Calculations on FeB in Cmcm (+2.4% (001) biaxial strain) with DFT-PBEsol yield a lowest optical phonon at the zone centre (negative if imaginary) of 217.1 cm⁻¹. With MS2, we obtain for MnNb in Pm-3m a density of states within about 0.2 eV of the Fermi level of 0.316 states/eV per atom and a mean Fermi velocity of 7.039 10⁵ m/s. With DFT-r2SCAN, we obtain for Ti2ZrHfN2 in Pm an electron-phonon coupling constant λ of 0.476 and an electrons' mean free path at 300 K of 4.430 nm. With PET-OMat-S (machine-learned potential), we obtain for ZnCdMg4O6 in P-3m1 a bulk modulus of 144 GPa. With LAK, we obtain for HfB in Pnma (lattice parameters set to TiB values) a density of states within about 0.2 eV of the Fermi level of 0.414 states/eV per atom. Calculations on Be2MgSeS2 in Cc (uniaxially strained by -1.2% along [001]) with DFT-r2SCAN yield an energy relative to the unstrained cell of 0.836 meV/atom and a uniaxial stress, positive in tension of -1.246 GPa. Calculations on Cd4PdSr in P-6m2 with DFT-PBEsol (remark: without LO-TO splitting) yield a highest zone-center phonon frequency of 187 cm⁻¹. Calculations on Ti2Se in P63/mmc (on the lattice of Ti2Te) with DFT-r2SCAN (remark: without LO-TO splitting) yield a highest zone-center phonon frequency of 262 cm⁻¹.